{"formula": "BaHfO8Sb2", "sg": "C2/m", "xc": "hybrid DFT (HSE06)", "minimum first-shell coordination distance d_min of Hf [angstrom]": 2.021, "longest Hf–neighbour distance in the first coordination sphere [angstrom]": 2.085}
{"formula": "hafnium molybdenum nitride HfMo3N4", "sg": "C2/m", "xc": "DFT (r2SCAN)", "minimum first-shell coordination distance d_min of Hf [angstrom]": 2.220, "longest Hf–neighbour distance in the first coordination sphere [angstrom]": 2.242}
{"formula": "Ag2HfSe3", "sg": "C2/m", "xc": "DFT (r2SCAN)", "minimum first-shell coordination distance d_min of Hf [angstrom]": 2.541, "longest Hf–neighbour distance in the first coordination sphere [angstrom]": 3.265}
{"formula": "ScHfAu4 intermetallic", "sg": "C2/m", "xc": "DFT (r2SCAN)", "minimum first-shell coordination distance d_min of Hf [angstrom]": 2.875, "longest Hf–neighbour distance in the first coordination sphere [angstrom]": 2.923}
{"formula": "scandium hafnium nitride Sc5HfN6", "sg": "C2/m", "xc": "DFT (r2SCAN)", "minimum first-shell coordination distance d_min of Hf [angstrom]": 2.219, "longest Hf–neighbour distance in the first coordination sphere [angstrom]": 2.220}
{"formula": "Hf2Se7TeZr2", "sg": "Pm", "xc": "HSE06+D3", "minimum first-shell coordination distance d_min of Hf [angstrom]": 2.642, "longest Hf–neighbour distance in the first coordination sphere [angstrom]": 2.876}
{"formula": "hafnium zirconium molybdenum oxide HfZrMo4O16", "sg": "C2", "xc": "DFT (r2SCAN)", "minimum first-shell coordination distance d_min of Hf [angstrom]": 2.105, "longest Hf–neighbour distance in the first coordination sphere [angstrom]": 2.285}